Computed values

[scalar-relativistic LDA] isolated neutral Mg–Ge atom pair, lowest electronic state found, relative to the separate atoms (remark: not checked against measurements): interatomic potential energy U(r) at r = 1.8 Å = 2.032 eV, interatomic potential energy U(r) at r = 2 Å = -0.082 eV, interatomic potential energy U(r) at r = 2.2 Å = -1.062 eV, interatomic potential energy U(r) at r = 2.4 Å = -1.419 eV
[scalar-relativistic LDA] an isolated pair of neutral Sr and Ta atoms, lowest electronic state found, relative to the separate atoms (remark: not checked against measurements): interatomic potential energy U(r) at r = 0.8 Å = 570.5 eV, interatomic potential energy U(r) at r = 0.9 Å = 352.4 eV, interatomic potential energy U(r) at r = 1 Å = 221.3 eV
[scalar-relativistic CCSD(T)] isolated neutral B–Fe atom pair, lowest electronic state found, relative to the separate atoms (remark: not checked against measurements): interatomic potential energy U(r) at r = 0.8 Å = 49.47 eV, interatomic potential energy U(r) at r = 0.9 Å = 27.61 eV, interatomic potential energy U(r) at r = 1 Å = 15.15 eV, interatomic potential energy U(r) at r = 1.1 Å = 7.997 eV, interatomic potential energy U(r) at r = 1.2 Å = 3.840 eV, interatomic potential energy U(r) at r = 1.3 Å = 1.196 eV
[scalar-relativistic LDA] isolated neutral Zr–Bi atom pair, lowest electronic state found, relative to the separate atoms (remark: not checked against measurements): interatomic potential energy U(r) at r = 0.8 Å = 749.2 eV, interatomic potential energy U(r) at r = 0.9 Å = 462.1 eV, interatomic potential energy U(r) at r = 1 Å = 294.8 eV
[scalar-relativistic MP2] isolated neutral O–Hg atom pair, lowest electronic state found, relative to the separate atoms (remark: not checked against measurements): interatomic potential energy U(r) at r = 0.2 Å = 10006.8 eV, interatomic potential energy U(r) at r = 0.25 Å = 6209.4 eV, interatomic potential energy U(r) at r = 0.3 Å = 4014.9 eV, interatomic potential energy U(r) at r = 0.35 Å = 2694.2 eV, interatomic potential energy U(r) at r = 0.4 Å = 1881.0 eV, interatomic potential energy U(r) at r = 0.45 Å = 1353.3 eV
[scalar-relativistic MP2] an isolated pair of neutral Tc and I atoms, lowest electronic state found, relative to the separate atoms (remark: not checked against measurements): interatomic potential energy U(r) at r = 0.35 Å = 8718.6 eV, interatomic potential energy U(r) at r = 0.4 Å = 6007.9 eV, interatomic potential energy U(r) at r = 0.45 Å = 4335.0 eV, interatomic potential energy U(r) at r = 0.5 Å = 3228.4 eV, interatomic potential energy U(r) at r = 0.6 Å = 1850.0 eV, interatomic potential energy U(r) at r = 0.7 Å = 1068.2 eV
[scalar-relativistic Hartree-Fock] isolated neutral Zn–Sr atom pair, lowest electronic state found, relative to the separate atoms (remark: not checked against measurements): interatomic potential energy U(r) at r = 1.2 Å = 58.87 eV, interatomic potential energy U(r) at r = 1.3 Å = 40.86 eV, interatomic potential energy U(r) at r = 1.4 Å = 28.94 eV, interatomic potential energy U(r) at r = 1.5 Å = 20.99 eV, interatomic potential energy U(r) at r = 1.6 Å = 15.63 eV, interatomic potential energy U(r) at r = 1.8 Å = 9.378 eV
[scalar-relativistic r2SCAN] isolated neutral C–Zr atom pair, lowest electronic state found, relative to the separate atoms (remark: not checked against measurements): interatomic potential energy U(r) at r = 0.4 Å = 980.3 eV, interatomic potential energy U(r) at r = 0.45 Å = 709.3 eV, interatomic potential energy U(r) at r = 0.5 Å = 526.4 eV, interatomic potential energy U(r) at r = 0.6 Å = 306.2 eV
[scalar-relativistic MP2] isolated neutral Ni–Ni atom pair, lowest electronic state found, relative to the separate atoms (remark: not checked against measurements; far from CCSD(T), as second order isn't enough): interatomic potential energy U(r) at r = 1.3 Å = 12.46 eV, interatomic potential energy U(r) at r = 1.4 Å = 5.461 eV, interatomic potential energy U(r) at r = 1.5 Å = 1.539 eV, interatomic potential energy U(r) at r = 2 Å = -3.316 eV
[scalar-relativistic CCSD(T)] isolated neutral Cd–Sb atom pair, lowest electronic state found, relative to the separate atoms (remark: not checked against measurements): interatomic potential energy U(r) at r = 2.6 Å = 0.234 eV, interatomic potential energy U(r) at r = 2.8 Å = 0.012 eV
[scalar-relativistic LDA] isolated neutral Kr–Rb atom pair, lowest electronic state found, relative to the separate atoms (remark: not checked against measurements): interatomic potential energy U(r) at r = 1.3 Å = 66.05 eV, interatomic potential energy U(r) at r = 1.4 Å = 47.96 eV, interatomic potential energy U(r) at r = 1.5 Å = 35.14 eV, interatomic potential energy U(r) at r = 1.6 Å = 25.58 eV, interatomic potential energy U(r) at r = 1.8 Å = 13.52 eV, interatomic potential energy U(r) at r = 2 Å = 7.019 eV
[scalar-relativistic MP2] an isolated pair of neutral S and Nb atoms, lowest electronic state found, relative to the separate atoms (remark: not checked against measurements): interatomic potential energy U(r) at r = 1.2 Å = 44.66 eV, interatomic potential energy U(r) at r = 1.3 Å = 27.28 eV, interatomic potential energy U(r) at r = 1.4 Å = 15.47 eV, interatomic potential energy U(r) at r = 1.5 Å = 7.459 eV, interatomic potential energy U(r) at r = 1.6 Å = 2.092 eV, interatomic potential energy U(r) at r = 1.8 Å = -3.588 eV
[scalar-relativistic r2SCAN] isolated neutral N–Cu atom pair, lowest electronic state found, relative to the separate atoms (remark: not checked against measurements): interatomic potential energy U(r) at r = 0.125 Å = 9780.3 eV, interatomic potential energy U(r) at r = 0.15 Å = 7065.2 eV, interatomic potential energy U(r) at r = 0.2 Å = 3999.3 eV, interatomic potential energy U(r) at r = 0.25 Å = 2471.3 eV, interatomic potential energy U(r) at r = 0.3 Å = 1641.5 eV, interatomic potential energy U(r) at r = 0.35 Å = 1146.3 eV
[scalar-relativistic ωB97M-V] isolated neutral Sr–Cs atom pair, lowest electronic state found, relative to the separate atoms (remark: not checked against measurements): interatomic potential energy U(r) at r = 0.35 Å = 8156.4 eV, interatomic potential energy U(r) at r = 0.4 Å = 5587.9 eV, interatomic potential energy U(r) at r = 0.45 Å = 3993.7 eV, interatomic potential energy U(r) at r = 0.5 Å = 2966.5 eV, interatomic potential energy U(r) at r = 0.6 Å = 1731.0 eV, interatomic potential energy U(r) at r = 0.7 Å = 1027.6 eV
[scalar-relativistic ωB97M-V] isolated neutral C–As atom pair, lowest electronic state found, relative to the separate atoms (remark: not checked against measurements): interatomic potential energy U(r) at r = 1.5 Å = -3.431 eV
[scalar-relativistic LDA] an isolated pair of neutral Mg and Sn atoms, lowest electronic state found, relative to the separate atoms (remark: not checked against measurements): interatomic potential energy U(r) at r = 1.1 Å = 65.96 eV, interatomic potential energy U(r) at r = 1.2 Å = 43.71 eV, interatomic potential energy U(r) at r = 1.3 Å = 29.74 eV, interatomic potential energy U(r) at r = 1.4 Å = 20.52 eV, interatomic potential energy U(r) at r = 1.5 Å = 14.24 eV, interatomic potential energy U(r) at r = 1.6 Å = 9.805 eV
[scalar-relativistic MP2] isolated neutral O–Kr atom pair, lowest electronic state found, relative to the separate atoms (remark: not checked against measurements): interatomic potential energy U(r) at r = 1 Å = 42.56 eV, interatomic potential energy U(r) at r = 1.1 Å = 24.41 eV, interatomic potential energy U(r) at r = 1.2 Å = 13.92 eV, interatomic potential energy U(r) at r = 1.3 Å = 7.903 eV, interatomic potential energy U(r) at r = 1.4 Å = 4.506 eV, interatomic potential energy U(r) at r = 1.5 Å = 2.655 eV
[scalar-relativistic Hartree-Fock] isolated neutral Ar–Zn atom pair, lowest electronic state found, relative to the separate atoms (remark: not checked against measurements): interatomic potential energy U(r) at r = 0.5 Å = 1049.4 eV, interatomic potential energy U(r) at r = 0.6 Å = 567.3 eV, interatomic potential energy U(r) at r = 0.7 Å = 319.1 eV, interatomic potential energy U(r) at r = 0.8 Å = 192.7 eV, interatomic potential energy U(r) at r = 0.9 Å = 123.9 eV, interatomic potential energy U(r) at r = 1 Å = 82.93 eV
[scalar-relativistic r2SCAN] isolated neutral Li–Zn atom pair, lowest electronic state found, relative to the separate atoms (remark: not checked against measurements): interatomic potential energy U(r) at r = 1.3 Å = 6.848 eV, interatomic potential energy U(r) at r = 1.4 Å = 5.016 eV, interatomic potential energy U(r) at r = 1.5 Å = 3.679 eV, interatomic potential energy U(r) at r = 1.6 Å = 2.697 eV, interatomic potential energy U(r) at r = 1.8 Å = 1.459 eV, interatomic potential energy U(r) at r = 2 Å = 0.644 eV
[scalar-relativistic LDA] isolated neutral B–O atom pair, lowest electronic state found, relative to the separate atoms (remark: not checked against measurements): interatomic potential energy U(r) at r = 0.6 Å = 64.70 eV, interatomic potential energy U(r) at r = 0.7 Å = 28.52 eV, interatomic potential energy U(r) at r = 0.8 Å = 8.538 eV, interatomic potential energy U(r) at r = 0.9 Å = -2.046 eV, interatomic potential energy U(r) at r = 1 Å = -7.293 eV
[scalar-relativistic LDA] isolated neutral Si–Ge atom pair, lowest electronic state found, relative to the separate atoms (remark: not checked against measurements): interatomic potential energy U(r) at r = 1.1 Å = 41.78 eV, interatomic potential energy U(r) at r = 1.2 Å = 26.72 eV, interatomic potential energy U(r) at r = 1.3 Å = 16.49 eV, interatomic potential energy U(r) at r = 1.4 Å = 9.438 eV, interatomic potential energy U(r) at r = 1.5 Å = 4.608 eV, interatomic potential energy U(r) at r = 1.6 Å = 1.370 eV
[scalar-relativistic CCSD(T)] isolated neutral Be–Ta atom pair, lowest electronic state found, relative to the separate atoms (remark: not checked against measurements; lacks spin-orbit coupling, which matters here): interatomic potential energy U(r) at r = 1.3 Å = 10.47 eV, interatomic potential energy U(r) at r = 1.4 Å = 7.124 eV, interatomic potential energy U(r) at r = 1.5 Å = 4.879 eV, interatomic potential energy U(r) at r = 1.6 Å = 3.195 eV, interatomic potential energy U(r) at r = 1.8 Å = 1.412 eV, interatomic potential energy U(r) at r = 2 Å = 0.061 eV
[scalar-relativistic LDA] isolated neutral Sc–Ru atom pair, lowest electronic state found, relative to the separate atoms (remark: not checked against measurements): interatomic potential energy U(r) at r = 0.6 Å = 899.5 eV, interatomic potential energy U(r) at r = 0.7 Å = 518.4 eV, interatomic potential energy U(r) at r = 0.8 Å = 292.8 eV, interatomic potential energy U(r) at r = 0.9 Å = 167.7 eV, interatomic potential energy U(r) at r = 1 Å = 97.11 eV, interatomic potential energy U(r) at r = 1.1 Å = 55.49 eV
[scalar-relativistic PBE0] isolated neutral Mn–Ba atom pair, lowest electronic state found, relative to the separate atoms (remark: not checked against measurements): interatomic potential energy U(r) at r = 0.3 Å = 8587.2 eV, interatomic potential energy U(r) at r = 0.35 Å = 5797.9 eV, interatomic potential energy U(r) at r = 0.4 Å = 4070.4 eV, interatomic potential energy U(r) at r = 0.45 Å = 2908.5 eV, interatomic potential energy U(r) at r = 0.5 Å = 2077.9 eV, interatomic potential energy U(r) at r = 0.6 Å = 1118.9 eV
[scalar-relativistic LDA] isolated neutral Ni–Rh atom pair, lowest electronic state found, relative to the separate atoms (remark: not checked against measurements): interatomic potential energy U(r) at r = 0.7 Å = 554.1 eV, interatomic potential energy U(r) at r = 0.8 Å = 316.2 eV, interatomic potential energy U(r) at r = 0.9 Å = 187.5 eV, interatomic potential energy U(r) at r = 1 Å = 112.9 eV, interatomic potential energy U(r) at r = 1.1 Å = 67.44 eV, interatomic potential energy U(r) at r = 1.2 Å = 39.39 eV
[scalar-relativistic Hartree-Fock] isolated neutral Kr–Cs atom pair, lowest electronic state found, relative to the separate atoms (remark: not checked against measurements): interatomic potential energy U(r) at r = 2.2 Å = 7.334 eV, interatomic potential energy U(r) at r = 2.4 Å = 4.116 eV, interatomic potential energy U(r) at r = 2.6 Å = 2.299 eV, interatomic potential energy U(r) at r = 2.8 Å = 1.288 eV, interatomic potential energy U(r) at r = 3 Å = 0.732 eV, interatomic potential energy U(r) at r = 3.25 Å = 0.380 eV
[scalar-relativistic CCSD(T)] isolated neutral He–Cs atom pair, lowest electronic state found, relative to the separate atoms (remark: not checked against measurements): interatomic potential energy U(r) at r = 0.45 Å = 367.4 eV, interatomic potential energy U(r) at r = 0.5 Å = 283.4 eV, interatomic potential energy U(r) at r = 0.6 Å = 174.3 eV, interatomic potential energy U(r) at r = 0.7 Å = 109.9 eV, interatomic potential energy U(r) at r = 0.8 Å = 71.28 eV, interatomic potential energy U(r) at r = 0.9 Å = 47.94 eV
[scalar-relativistic LDA] isolated neutral F–Se atom pair, lowest electronic state found, relative to the separate atoms (remark: not checked against measurements): interatomic potential energy U(r) at r = 0.15 Å = 10184.9 eV, interatomic potential energy U(r) at r = 0.2 Å = 5867.4 eV, interatomic potential energy U(r) at r = 0.25 Å = 3765.0 eV, interatomic potential energy U(r) at r = 0.3 Å = 2481.4 eV, interatomic potential energy U(r) at r = 0.35 Å = 1681.4 eV, interatomic potential energy U(r) at r = 0.4 Å = 1173.8 eV
[scalar-relativistic Hartree-Fock] an isolated pair of neutral Mn and Tc atoms, lowest electronic state found, relative to the separate atoms (remark: not checked against measurements): interatomic potential energy U(r) at r = 0.6 Å = 983.9 eV, interatomic potential energy U(r) at r = 0.7 Å = 534.7 eV, interatomic potential energy U(r) at r = 0.8 Å = 298.8 eV, interatomic potential energy U(r) at r = 0.9 Å = 174.7 eV, interatomic potential energy U(r) at r = 1 Å = 106.2 eV, interatomic potential energy U(r) at r = 1.1 Å = 66.55 eV
[scalar-relativistic LDA] an isolated pair of neutral Se and Pb atoms, lowest electronic state found, relative to the separate atoms (remark: not checked against measurements; lacks spin-orbit coupling, which matters here): interatomic potential energy U(r) at r = 1.1 Å = 148.4 eV, interatomic potential energy U(r) at r = 1.2 Å = 94.43 eV, interatomic potential energy U(r) at r = 1.3 Å = 60.25 eV, interatomic potential energy U(r) at r = 1.4 Å = 37.99 eV, interatomic potential energy U(r) at r = 1.5 Å = 23.17 eV, interatomic potential energy U(r) at r = 1.6 Å = 13.18 eV
[scalar-relativistic ωB97M-V] isolated neutral Ar–Cu atom pair, lowest electronic state found, relative to the separate atoms (remark: not checked against measurements): interatomic potential energy U(r) at r = 0.5 Å = 1005.9 eV, interatomic potential energy U(r) at r = 0.6 Å = 544.8 eV, interatomic potential energy U(r) at r = 0.7 Å = 300.7 eV, interatomic potential energy U(r) at r = 0.8 Å = 176.2 eV, interatomic potential energy U(r) at r = 0.9 Å = 109.2 eV, interatomic potential energy U(r) at r = 1 Å = 70.21 eV
[scalar-relativistic MP2] an isolated pair of neutral Na and K atoms, lowest electronic state found, relative to the separate atoms (remark: not checked against measurements): interatomic potential energy U(r) at r = 0.9 Å = 85.52 eV, interatomic potential energy U(r) at r = 1 Å = 61.09 eV, interatomic potential energy U(r) at r = 1.1 Å = 43.67 eV, interatomic potential energy U(r) at r = 1.2 Å = 30.67 eV, interatomic potential energy U(r) at r = 1.3 Å = 21.22 eV, interatomic potential energy U(r) at r = 1.4 Å = 14.60 eV